Computed values

Ga2Al2GeO8 (No. 12) | r2SCAN meta-GGA | K0 181 GPa
PbMgIn2I6 (No. 146) | r²SCAN+rVV10 | mean net atomic charge of Pb from Bader analysis 1.03 e | mean net atomic charge of Mg from Bader analysis 1.68 e | mean net atomic charge of In from Bader analysis 0.66 e | mean net atomic charge of I from Bader analysis -0.67 e